First-principles data

compound; symmetry; case; functional; remark; result
Zr2Co3NiSi4; C222; -; DFT-PBEsol; -; "density of states within about 0.2 eV of the Fermi level 0.611 states/eV per atom; spin polarisation near the Fermi level -1.14 %; shear modulus (Hill average) 107.3 GPa; Young's modulus (Hill average) 272.4 GPa; largest spin moment on one atom 0.068 μB; Poisson's ratio (Hill average) 0.269"
CrRu2Ir6; C2/m; under biaxial strain of +0.8% in the (001) plane; DFT (r2SCAN); -; "density of states within about 0.2 eV of the Fermi level 0.879 states/eV per atom; energy relative to the unstrained cell 3.920 meV/atom; mean in-plane stress, positive in tension 5.518 GPa"
InAg6Al; P4/mmm; -; HSE12s; -; density of states within about 0.2 eV of the Fermi level 0.224 states/eV per atom
PbWS2Se2; P-3m1; -; DFT (r2SCAN); -; density of states within about 0.2 eV of the Fermi level 0.357 states/eV per atom
Li3SbS4; I4/mmm; under 6 GPa pressure; DFT-PBEsol; -; density of states within about 0.2 eV of the Fermi level 0.474 states/eV per atom
VRh2; I4/mmm; on the lattice of CrRh2; AM05; -; "density of states within about 0.2 eV of the Fermi level 1.107 states/eV per atom; mean Fermi velocity 4.205 10⁵ m/s"
FePt6Pd; Pmm2; -; OFR2; -; "density of states within about 0.2 eV of the Fermi level 1.236 states/eV per atom; spin polarisation near the Fermi level -12.08 %; largest spin moment on one atom 3.267 μB"
Os4FeGa5; P4/mmm; under biaxial strain of -1.6% in the (110) plane; DFT-PBEsol; -; "density of states within about 0.2 eV of the Fermi level 0.814 states/eV per atom; spin polarisation near the Fermi level -14.77 %; largest spin moment on one atom 0.925 μB; mean in-plane stress, positive in tension -7.718 GPa"
Zr6IrSe2; P-62m; -; DFT (LDA); doubtful: the k-mesh, or the interpolation on it, may be too coarse; density of states within about 0.2 eV of the Fermi level 0.603 states/eV per atom
TaW2Co; Fm-3m; -; PBEsol+SOC; not the ground state; "density of states within about 0.2 eV of the Fermi level 0.977 states/eV per atom; largest spin moment on one atom 1.145 μB; largest orbital moment on one atom, in size 0.164 μB"
Pd2PtNiSi4; Amm2; -; DFT-PBEsol; -; density of states within about 0.2 eV of the Fermi level 0.256 states/eV per atom
Fe3Al2Sn; P-3m1; -; HSE12s; -; "density of states within about 0.2 eV of the Fermi level 0.269 states/eV per atom; spin polarisation near the Fermi level -47.30 %; largest spin moment on one atom 2.701 μB"
CeCoGeH; P4/nmm; under biaxial strain of -2.4% in the (110) plane; SCAN; doubtful: the average over energy may be far from the value at the Fermi level itself, and can even change the other way; density of states within about 0.2 eV of the Fermi level 1.259 states/eV per atom
TiRe2S4Se2; P3m1; at 1 GPa; r²SCAN+rVV10; -; density of states within about 0.2 eV of the Fermi level 0.556 states/eV per atom
Ti2Rh4Ni2B; I4/mmm; -; DFT (r2SCAN); -; "density of states within about 0.2 eV of the Fermi level 0.638 states/eV per atom; shear modulus (Hill average) 92.53 GPa; Young's modulus (Hill average) 245.6 GPa; elastic constant C11 393.4 GPa; elastic constant C12 153.2 GPa; elastic constant C13 177.0 GPa"
Y4Sn5Ge; C2/m; -; DFT-PBEsol; -; density of states within about 0.2 eV of the Fermi level 0.482 states/eV per atom
WGaCl6; F-43m; -; DFT (r2SCAN); -; density of states within about 0.2 eV of the Fermi level 1.004 states/eV per atom
Nb; Im-3m; -; WC; -; "density of states within about 0.2 eV of the Fermi level 1.575 states/eV per atom; mean Fermi velocity 5.459 10⁵ m/s"
Cu3FeS4; I-42m; -; BLYP; -; "density of states within about 0.2 eV of the Fermi level 0.595 states/eV per atom; spin polarisation near the Fermi level 20.55 %; largest spin moment on one atom 2.293 μB"
Ti2TaV3C4; P-3m1; under 12 GPa pressure; DFT (r2SCAN); -; "density of states within about 0.2 eV of the Fermi level 0.430 states/eV per atom; spin polarisation near the Fermi level 13.66 %; largest spin moment on one atom 0.749 μB"
Os2Co3Ge; P-3m1; -; SCAN; -; "density of states within about 0.2 eV of the Fermi level 0.868 states/eV per atom; spin polarisation near the Fermi level -28.74 %; largest spin moment on one atom 1.568 μB"
Sc2W; I4/mmm; -; DFT (LDA); -; "density of states within about 0.2 eV of the Fermi level 1.509 states/eV per atom; mean Fermi velocity 3.064 10⁵ m/s"
Mg3Gd2Co2; C2/m; -; DFT-PBEsol; -; "density of states within about 0.2 eV of the Fermi level 0.765 states/eV per atom; spin polarisation near the Fermi level 1.99 %; largest spin moment on one atom 6.887 μB"
Cr2Nb2C3; C2/m; -; DFT (r2SCAN); -; density of states within about 0.2 eV of the Fermi level 0.521 states/eV per atom